DFT results

According to r2SCAN+rVV10, the reaction SiHCl3(g) → SiCl3* + H* (dissociative adsorption) at neighbouring atoms of two dimers in one row (bare Si and bare Si) on hydrogen-passivated (2×1) reconstruction of the silicon (001) surface, outside the reaction site (2.36 nm² slab cell) has a d(Si–Si) at the TS (bond formed) of 3.05 Å, a TS distance between the H and Si atoms that become bonded of 2.17 Å, a TS bond length of the Si–H bond that is cleaved of 1.52 Å and a ν_i(TS), lower bound of 314 cm^-1.